Simulation summary

transition-state theory on rev-vdW-DF2//r2SCAN+rVV10 (no better than guessing on published processes) run on pristine Ru(0001) against a methylated amorphous SiO2 model of SiOCH bearing 2.8 Si-CH3 and 1.4 OH groups per nm², initial uptake of bis(ethylcyclopentadienyl)ruthenium after the inhibitor iodoethane (100 Pa; a layer with a one-molecule gap in each cell wherever it stays), precursor at 10 Pa (remark: this method missed its lab check on sticking probabilities; first steps on ideal surfaces, not a film's selectivity; one patch of a glass that a learned potential made; the slab may have a lower form; this approach missed its lab check on selectivity; uptake on Ru(0001) may be too high; uptake on SiOCH may be too high) finished: log10 of the ratio of the uptake rate on Ru(0001) to that on SiOCH at 250 °C = 17.8, log10 of the ratio of the uptake rate on Ru(0001) to that on SiOCH at 350 °C = 15.0